First-principles data

## interface between a-AlSmO3 and InGaAs2
r2SCAN results
remark: a learned potential made the glass; this method failed its lab check
insulator density: 5.323 g/cm³
insulator ε_∞: 3.332

## interface between a-P2Zn2O7 and 4H-SiC
r2SCAN results
remark: a learned potential made the glass
insulator density: 3.118 g/cm³
insulator ε_∞: 2.405

## interface between a-Ho0.6Dy0.4O1.5 and GaN
r2SCAN results
remark: a learned potential made the glass
insulator density: 8.390 g/cm³
insulator ε_∞: 3.821

## interface between a-Ti0.6Y0.4O1.8 and WS2 monolayer
r2SCAN results
remark: a learned potential made the glass; this method failed its lab check
insulator density: 4.267 g/cm³
insulator ε_∞: 4.415

## amorphous Mg0.6Hf0.4O1.4 on monolayer MoS2
r2SCAN results
remark: a learned potential made the glass; this method failed its lab check
insulator density: 6.130 g/cm³
insulator ε_∞: 3.437

## interface between a-Ga0.5Ge0.5O1.5N0.17 and 4H-SiC
r2SCAN results
remark: a learned potential made the glass
insulator density: 4.150 g/cm³

## interface between a-Al2Si2O7 and 4H-SiC
r2SCAN results
remark: a learned potential made the glass
insulator density: 2.375 g/cm³
insulator ε_∞: 2.264

## interface between a-Zn0.9Hf0.1O1.1 and GaN
r2SCAN results
remark: a learned potential made the glass
insulator density: 5.945 g/cm³
insulator ε_∞: 4.163

## interface between a-La0.5Y0.5O0.91N0.39 and GaN
r2SCAN results
remark: a learned potential made the glass
insulator density: 5.475 g/cm³
insulator ε_∞: 4.815

## interface between a-MgO0.86N0.1 and Si
r2SCAN results
remark: a learned potential made the glass; this method failed its lab check
insulator density: 2.930 g/cm³
insulator ε_∞: 3.139

## interface between a-Ta0.8Sc0.2O2.3 and GaN
r2SCAN results
remark: a learned potential made the glass
insulator density: 6.470 g/cm³
insulator ε_∞: 3.894

## interface between a-Y0.9Sc0.1O1.5 and 4H-SiC
r2SCAN results
remark: a learned potential made the glass
insulator density: 4.791 g/cm³
insulator ε_∞: 3.770

## interface between a-Ge0.9Tb0.1O1.95 and GaN
r2SCAN results
remark: a learned potential made the glass
insulator density: 3.913 g/cm³
insulator ε_∞: 2.639

## amorphous Lu0.9Si0.1O1.55 on 4H-SiC
r2SCAN results
remark: a learned potential made the glass
insulator density: 8.596 g/cm³
insulator ε_∞: 3.506

## amorphous Ga0.8La0.2O1.5 on 4H-SiC
r2SCAN results
remark: a learned potential made the glass
insulator density: 5.166 g/cm³
insulator ε_∞: 3.494

## interface between a-Si0.7Ho0.3O1.85 and GaN
r2SCAN results
remark: a learned potential made the glass
insulator density: 3.968 g/cm³
insulator ε_∞: 2.532

## interface between a-In2O3 and WSe2 monolayer
r2SCAN results
remark: a learned potential made the glass; this method failed its lab check
insulator density: 6.756 g/cm³
insulator ε_∞: 4.664

## interface between a-Hf2La2O7 and Si3Ge
r2SCAN results
remark: a learned potential made the glass; this method failed its lab check
insulator density: 7.391 g/cm³
insulator ε_∞: 4.081

## amorphous Mg0.7Hf0.3O1.3 on monolayer MoS2
r2SCAN results
remark: a learned potential made the glass; this method failed its lab check
insulator density: 5.459 g/cm³
insulator ε_∞: 3.300

## interface between a-Lu0.6Sc0.4O1.5 and 4H-SiC
r2SCAN results
remark: a learned potential made the glass
insulator density: 7.138 g/cm³
insulator ε_∞: 3.816

## interface between a-TaO1.82N0.45 and Ga2AsP
r2SCAN results
remark: a learned potential made the glass; this method failed its lab check
insulator density: 7.367 g/cm³
insulator ε_∞: 4.704

## interface between a-Sn0.6Ta0.4O2.2 and 4H-SiC
r2SCAN results
remark: a learned potential made the glass
insulator density: 6.333 g/cm³
insulator ε_∞: 3.767

## amorphous Ti0.6Al0.4O1.8 on GaN
r2SCAN results
remark: a learned potential made the glass
insulator density: 3.137 g/cm³
insulator ε_∞: 3.793

## interface between a-B2O3 and InAlAs2
r2SCAN results
remark: a learned potential made the glass; this method failed its lab check
insulator density: 1.553 g/cm³
insulator ε_∞: 1.930